[DFT-PBEsol] Sc2GaN3(010) (Immm, No. 71), 9.0 Å slab: EA = 3.13 eV
[DFT-PBE] SiGe (P-3m1), (11-20) surface, 7.9 Å film, hydrogen-capped: EA = 3.34 eV